Calculated properties

When Cu2Gd in Imma, orthorhombic (+3% (001) biaxial strain) is calculated with DFT-PBEsol, the D(E) averaged from about 0.2 eV below to about 0.2 eV above EF is 0.705 states/eV per atom, the spin polarisation of the electronic states near the Fermi level is -9.07 %, the largest single-site spin moment (m_max) is 7.015 Bohr magnetons, the E_strained − E_unstrained is 9.663 meV atom⁻¹ and the average in-plane stress (σxx + σyy)/2 (tensile > 0) is 2.955 GPa.

When BaIrRhSn2 in I-4m2, tetragonal (+2.4% (100) biaxial strain, out-of-plane dimension fixed) is calculated with DFT (r2SCAN), the D(E) averaged from about 0.2 eV below to about 0.2 eV above EF is 0.406 states/eV per atom, the E_strained − E_unstrained is 12.60 meV atom⁻¹ and the average in-plane stress (σxx + σyy)/2 (tensile > 0) is 3.202 GPa.

When MgCo2 in Fd-3m (spins up-up-down-down) is calculated with EV93, the D(E) averaged from about 0.2 eV below to about 0.2 eV above EF is 1.552 states/eV per atom and the largest single-site spin moment (m_max) is 0.691 Bohr magnetons.

We ran hybrid DFT (HSE06) on Hg2Mg2STe3 in Pmmm and found that its D(E) averaged from about 0.2 eV below to about 0.2 eV above EF is 0.179 states/eV per atom.

We ran DFT (r2SCAN) on Sr2CoPO6 in Fm-3m (remark: doubtful: the run may have ended in a false, metastable or unconverged electronic or spin state) and found that its D(E) averaged from about 0.2 eV below to about 0.2 eV above EF is 0.388 states/eV per atom, its elastic stiffness constant C11 is -852.1 GPa and its elastic stiffness constant C12 is 679.7 GPa.

When ZnHg4Se2Te3 in C2/m (on the lattice of CdHg4Se2Te3) is calculated with DFT-PBEsol, the D(E) averaged from about 0.2 eV below to about 0.2 eV above EF is 0.488 states/eV per atom.

We ran TM on CuNb6P2 in P-62m, hexagonal and found that its D(E) averaged from about 0.2 eV below to about 0.2 eV above EF is 0.806 states/eV per atom.

We ran WC on Co5NbRuW in Pmm2, orthorhombic (remark: doubtful: the average over energy may be far from the value at the Fermi level itself, and can even change the other way) and found that its D(E) averaged from about 0.2 eV below to about 0.2 eV above EF is 0.891 states/eV per atom.

We ran hybrid DFT (HSE06) on CaCu2In in R-3m, rhombohedral and found that its D(E) averaged from about 0.2 eV below to about 0.2 eV above EF is 0.334 states/eV per atom, its average band velocity magnitude at EF is 8.979 10⁵ m/s, its isotropic shear modulus μ (Hill approximation) is 25.95 GPa, its VRH-averaged elastic modulus E is 65.40 GPa, its elastic stiffness constant C11 is 125.8 GPa and its elastic stiffness constant C12 is 53.00 GPa.

We ran DFT (r2SCAN) on Y3Ni2MnAl3 in P-62m and found that its D(E) averaged from about 0.2 eV below to about 0.2 eV above EF is 0.648 states/eV per atom, its spin polarisation of the electronic states near the Fermi level is 15.20 % and its largest single-site spin moment (m_max) is 3.424 Bohr magnetons.

When face-centered tetragonal In (uniaxial [001] strain of +3%) is calculated with hybrid DFT (HSE06), the D(E) averaged from about 0.2 eV below to about 0.2 eV above EF is 0.378 states/eV per atom and the average band velocity magnitude at EF is 17.71 10⁵ m/s.

When Mn5Ta4Ti in P4/mmm, tetragonal is calculated with LAK, the D(E) averaged from about 0.2 eV below to about 0.2 eV above EF is 0.491 states/eV per atom.

We ran DFT (r2SCAN) on CdNi7 in Fm-3m, cubic and found that its D(E) averaged from about 0.2 eV below to about 0.2 eV above EF is 1.050 states/eV per atom, its spin polarisation of the electronic states near the Fermi level is -70.18 % and its largest single-site spin moment (m_max) is 0.780 Bohr magnetons.

We ran rev-vdW-DF2 on CdNZr2 in Cmcm, orthorhombic and found that its D(E) averaged from about 0.2 eV below to about 0.2 eV above EF is 0.539 states/eV per atom.

We ran rev-vdW-DF2 on FeMnSe2 in P-4m2, tetragonal and found that its D(E) averaged from about 0.2 eV below to about 0.2 eV above EF is 0.873 states/eV per atom, its average band velocity magnitude at EF is 2.357 10⁵ m/s, its spin polarisation of the electronic states near the Fermi level is 6.95 %, its largest single-site spin moment (m_max) is 1.649 Bohr magnetons, its magnetocrystalline anisotropy energy (MAE, easy axis positive) is 0.163 meV atom⁻¹ and its magnetocrystalline anisotropy constant K (K > 0 for an easy axis) is 1.444 MJ/m³.

We ran DFT (r2SCAN) on Ag7Al in Fmmm and found that its D(E) averaged from about 0.2 eV below to about 0.2 eV above EF is 0.271 states/eV per atom.